Computed values

We ran PBEsol+DMFT at 600 K with a fixed double counting, paramagnetic on CoCuF6 (No. 5) (double counting: fixed, kelvin: 600) and found that its maximum persistent local magnetic moment along one axis in the paramagnetic state (DMFT) is 3.5 μB and its largest DMFT instantaneous local moment m_inst along the spin quantisation axis is 3.56 μB.